Simulation summary

## pristine Cu(111), surface Cu atom (bonded to 9 Cu, and to Ti of the adsorbate; level with the adsorbate-free surface's top heavy atom) beside intact adsorbed Ti(OMe)4, coverage 1.14 per nm²
r2SCAN ΔSCF on r2SCAN+rVV10 geometries results
remark: its lab check passed, but had no case like this
core-level Cu 2p3/2 binding energy (from the Fermi level, calibrated to one measured line): 932.62 eV
core-level Cu 2p3/2 binding-energy shift (relative to the substrate's own line): -0.19 eV
initial-state part of the Cu 2p3/2 shift (relative to the substrate's own line): -0.29 eV
final-state (screening) part of the Cu 2p3/2 shift (relative to the substrate's own line): 0.10 eV